First-principles data

chalcopyrite CdSiAs2, Ge_{As} center, substituted fraction x = 1/16 / WC / net spin magnetization integrated over the cell: 0.925 Bohr magnetons / largest local magnetic moment (spin contribution): 0.098 Bohr magnetons
Cu5Sb [C2/m], Pb substituting for Sb, 1 in 6 / r²SCAN / cell length a: 8.190 angstrom / b lattice parameter: 3.769 angstrom / cell parameter along the c axis: 5.482 angstrom / average distance from the dopant site to its 12 nearest neighbors: 2.758 angstrom / relative change in volume per atom: 0.633 %
Ga3Al2P4Sb [Imm2], (010) surface, 7.9 Å film / HSE / mean nearest-neighbour distance: 2.371 angstrom / slab thickness d between the centres of the outermost atoms: 6.964 angstrom / shortest interatomic distance: 2.329 angstrom
In5SnSb3Te [#1], Ge_{In} center (site 5 of 5), substituted fraction x = 1/15 / vdW-DF-C09 (remark: doubtful: it includes the strain energy of another functional's geometry) / substitutional energy: 0.98 eV
Ti12Al4C7P [#164], middle dopant pair / r²SCAN / shortest P···P pair distance d_min: 4.633 angstrom
Y2SiMoO8 [#5], neutral V_{Y} center (site 1 of 2), cell size N_atoms = 24 / DD-RSH-CAM / calculated energy gap between occupied and unoccupied states: 1.292 eV / net spin magnetization integrated over the cell: 3 Bohr magnetons / largest local magnetic moment (spin contribution): 0.653 Bohr magnetons
Sc2IrNi3 [#166], Mn_{Sc} center, substituted fraction x = 1/8 / SevenNet-0 (machine-learned potential) / substitutional energy: 1.75 eV
TiNi5 [#65] / GGA-PBEsol / bulk modulus: 218 GPa
ordered ZrS0.5Se0.5Te [#6] / r2SCAN+D3(BJ) / avg. interlayer spacing: 6.433 angstrom
Pd13Sn2 [P-1] / GGA-PBEsol / frequency of the lowest Γ-point optical mode (negative values denote imaginary frequencies): 82.17 cm^-1
Au3Sn3Bi [#148] / HSE / average DOS within approximately ±0.4 eV of the Fermi level: 0.364 states/eV per atom
La3Y2ScTe6 [#12], neutral Sc_{La} center (site 1 of 2), relative to the pure elements, supercell of 36 atoms / GGA-PBEsol / energy of formation: 1.30 eV
MgScHf [P4/nmm] / r²SCAN / mean atomic volume: 22.9 Å3/atom
GaSF, I substituting for S in a sheet, 1 in 12 / HISS / calculated widest band gap in the vicinity of the Fermi level: 4.711 eV / largest local magnetic moment (spin contribution): 0.023 Bohr magnetons
K2Ti2O5 [#12], P_{O} center (next to 1 Ti), substituted fraction x = 1/20 / r2SCAN+D3(BJ) / net spin magnetization integrated over the cell: 1 Bohr magnetons / largest local magnetic moment (spin contribution): 0.452 Bohr magnetons
CsCl-type NiMn / r2SCAN+rVV10 / average DOS within approximately ±0.4 eV of the Fermi level: 0.487 states/eV per atom / degree of spin polarisation around E_F: -36.70 % / largest local magnetic moment (spin contribution): 3.857 Bohr magnetons